Simulation summary

According to r2SCAN with a full core hole, an O atom (neighbours Ga at 1.85 Å (which has 5 O), Zn at 2.15 Å (4 O), In at 2.23 Å (6 O), In at 2.25 Å (5 O); 2.44 Å from the defect) at an O vacancy (charge +2; the missing O was bonded to 2 In and 1 Ga; nearest metals Ga at 2.3 Å, In at 2.5 Å, Zn at 2.6 Å, In at 2.9 Å and Zn at 3.2 Å) in amorphous InGaZnO4 (cooled at 3 K/ps) (1 eV broadening, energy scale calibrated to ZnO's measured peak) (remark: not checked against measurements; a learned potential made the glass; includes a lasting rearrangement of the glass) has an O K-edge absorption intensity at the top of peak 1 of 3 (as a cross section) of 1.26 Mb, a σ_abs at O K-edge peak 2 of 3 of 0.57 Mb and a photoabsorption cross-section σ at the 3rd of 3 O K-edge peaks of 0.44 Mb.

According to r2SCAN with half a core hole, an O atom (neighbours Ga at 1.92 Å (which has 4 O), In at 2.19 Å (6 O), In at 2.21 Å (5 O), In at 2.43 Å (6 O); 2.69 Å from the defect) at an O vacancy (charge +2; the missing O was bonded to 3 In and 1 Zn; nearest metals In at 2.2 Å, Zn at 2.4 Å, In at 2.4 Å, In at 2.5 Å and Zn at 2.8 Å) in amorphous In-Ga-Zn-O (In:Ga:Zn = 2:1:3) (1 eV broadening, energy scale calibrated to ZnO's measured peak) (remark: not checked against measurements; a learned potential made the glass) has an O K-edge absorption intensity at the top of peak 1 of 2 (as a cross section) of 1.41 Mb and a σ_abs at O K-edge peak 2 of 2 of 0.91 Mb.

According to LAK with a full core hole on r2SCAN geometries, an O atom (neighbours Zn at 1.98 Å (which has 5 O), In at 2.06 Å (5 O), In at 2.24 Å (6 O)) in amorphous indium zinc oxide with an atomic In:Zn ratio of 2:1 (defect-free, quenched sample 3, 1 eV broadening, energy scale calibrated to ZnO's measured peak) (remark: not checked against measurements; a learned potential made the glass) has an O K-edge absorption intensity at the top of peak 1 of 2 (as a cross section) of 0.81 Mb and a σ_abs at O K-edge peak 2 of 2 of 0.63 Mb.